First-principles data

Q: What does r2SCAN give for orthorhombic Sn2ZnPt2NiLa3 (space group Amm2, no. 38)?
A: The main component V_zz of the EFG tensor at Pt is 38.5 ×10²¹ V/m² and the η_Q(Pt) is 0.18.

Task: estimate the r²SCAN+rVV10 with HSE06 band edges result for fcc Pb(111)/orthorhombic PdSe2(001) (remark: this method failed a lab check: a barrier's change between two metals on one substrate).
Answer: n-type barrier height 0.16 eV

Q: What does HSE06 give for tetragonal AlInAs2(001) [zincblende (100)] on tetragonal CdGeAs2(100), coincidence cell 4 (remark: not checked against measurements)?
A: The valence band offset of the film with respect to the substrate is -0.23 eV.

Task: estimate the r²SCAN with HSE06 band edges result for the oxygen self-interstitial in triclinic strontium gallium oxide Sr3Ga4O9 (space group P-1, no. 2) (in the growth that favours it most) (remark: further charges may be stable).
Answer: E_f(q = +2, E_F = E_VBM) 0.55 eV and E_f(q = +1, E_F = E_VBM) 0.53 eV

Q: What does r²SCAN with spin–orbit coupling give for orthorhombic Cr-Fe compound CrFe4 (space group Fmmm, no. 69)?
A: The orbital moment per Cr atom (M ∥ c) is 0.003 μ_B.

Task: estimate the HSE06 with spin–orbit coupling result for trigonal Sn2Sb2Te5 (space group P-3m1, no. 164).
Answer: intrinsic S at 300 K 89 μV/K

Task: estimate the r²SCAN with spin–orbit coupling result for orthorhombic Nb-V-Al compound Nb12VAl3 (space group Pmmm, no. 47).
Answer: magnetic anisotropy energy density 0.0036 MJ/m³ and magnetic anisotropy energy (MAE) 0.0062 meV per magnetic atom

Task: estimate the r²SCAN with spin–orbit coupling result for Ca2LuRuO6 (space group P21/c).
Answer: m_orb(Ru) for M ∥ [1 0 0.45] -0.020 μ_B and μ_orb of Ru (spins ∥ [2 0 −3]) -0.020 μ_B

Q: What does r²SCAN with spin–orbit coupling give for tetragonal Mn-Ti-Ga compound Mn2TiGa (space group P4/mmm, no. 123)?
A: The magnetic anisotropy energy density is 0.77 MJ/m³, the magnetic anisotropy energy (MAE) is 0.13 meV per magnetic atom, the μ₀H_K is 2.6 T, the hardness parameter κ is 1.30 and the upper limit of the energy product is 115 kJ/m³.

Task: estimate the r²SCAN with HSE06 band edges result for interstitial Ti in Ga4TiO8 (space group C2/m) (remark: further charges may be stable).
Answer: luminescence band width at 300 K for capture of a hole by the defect with charge +3 0.64 eV

Q: What does r²SCAN+rVV10 give for triclinic Ag2BaGeSeS3 (space group P1, no. 1)?
A: The root mean square displacement (RMSD) of Ge along the crystallographic a axis at 298 K is 0.099 angstrom, the root mean square displacement (RMSD) of Ge along the crystallographic b axis at 298 K is 0.099 angstrom, the Ge c-axis RMS displacement at 298 K is 0.099 angstrom, the root mean square displacement (RMSD) of Se along the crystallographic a axis at 298 K is 0.125 angstrom, the root mean square displacement (RMSD) of Se along the crystallographic b axis at 298 K is 0.113 angstrom and the Se c-axis RMS displacement at 298 K is 0.111 angstrom.

Task: estimate the r2SCAN result for Y8IrIn3 (space group P63mc).
Answer: main component V_zz of the EFG tensor at Ir 9.38 ×10²¹ V/m², η_Q(Ir) 0.00, magnitude of e²qQ/h at the Ir site 185 MHz and highest nuclear quadrupole resonance frequency of iridium 92.5 MHz